Within ωB97X-D3(BJ), the gas-phase protonolysis TS for GeH4 + HBr → GeH3Br + H2 (along the singlet reaction coordinate) is found to have a length of the breaking Ge–H bond of 1.83 angstrom, a Ge-H Mayer bond order (breaking bond) of 0.35, a length of the breaking H–Br bond of 1.94 angstrom, a H-Br Mayer bond order (breaking bond) of 0.24, a length of the developing germanium–bromine bond of 2.81 angstrom and a MBO(Ge···Br) for the bond being formed of 0.46. Within optB88-vdW//rev-vdW-DF2, N2H4(ads) → NH2NH(ads) + H(ads) on Me-amd-precovered (2.5 nm⁻²) Rh(111) (1.57 nm² cell, Me-amd: N,N'-dimethylacetamidinate) (remark: the same calculation in rev-vdW-DF2 missed its lab check on clean surfaces' barriers; any barrier to entering the layer is left out) is found to have an ETS − E(gas-phase reactant) of -0.48 eV.